According to rMS-RPBEl, monoclinic FeMnPtPd2Ni3 (#6) has a calculated band gap E_g of 0.00 eV.
According to HSE06 hybrid DFT, monoclinic Sr5SnSe6 (#12) has a calculated band gap E_g of 2.78 eV.
According to optB88-vdW, triclinic ordered Zn0.25Cd0.75Te (#1) has a calculated band gap E_g of 0.94 eV.
At the HSE06 hybrid DFT level, monoclinic Ag3Al(100) surface (#12) (10.0 Å slab) shows a calculated band gap E_g of 0.00 eV.